First-principles data

Within r²SCAN+rVV10, V (110)/orthorhombic perovskite-structured CaZrO<sub>3</sub> (001) (remark: this method failed a lab check: a work of adhesion's change between two substrates) is found to have a work of separation of 2.57 J/m², a work of adhesion (at most twice the metal's surface energy) of 2.57 J/m² and a contact angle of 97.0 degrees.
Within r²SCAN+rVV10, a KNiF<sub>3</sub> (100) [Pm-3m]/C (100) [Fd-3m] junction is found to have a work of separation of 1.54 J/m² and a shortest distance across of 1.45 Å.
Within r²SCAN+rVV10, a Mg (0001) [P6<sub>3</sub>/mmc]/MoO<sub>2</sub> (101) [P4<sub>2</sub>/mnm] junction is found to have a work of separation of 1.73 J/m² and a shortest distance across of 1.96 Å.
Within r²SCAN+rVV10, Mo (110)/rock salt-structured NbC (110) is found to have a work of separation of 4.84 J/m², a work of adhesion (at most twice the metal's surface energy) of 4.84 J/m², a contact angle of 64.3 degrees and a spacing of 1.48 Å.
Within r²SCAN+rVV10, P-4m2 Si3Ge(110) [diamond structure (100)] on Fd-3m Ge(100), fit 2 is found to have a shortest distance across of 2.31 Å.
F-43m BP(110) on P42/mmc PtS(101) was studied in r²SCAN+rVV10 with HSE06 band edges, where its valence offset (film less substrate) equals -0.188 eV and its conduction offset (film less substrate) equals 0.196 eV.
Within r²SCAN+rVV10, a Ti<sub>3</sub>InN (110) [Pm-3m]/Mo<sub>3</sub>B<sub>2</sub> (201) [P4/mbm] junction is found to have a work of separation of 4.73 J/m², a shortest distance across of 2.23 Å and a contact potential of -1.28 eV.
an Er (10-10) [P6<sub>3</sub>/mmc]/Ba<sub>2</sub>ZrS<sub>4</sub> (001) [I4/mmm] junction was studied in r²SCAN+rVV10, where its shortest distance across equals 2.74 Å and its interface dipole equals 1.18 eV.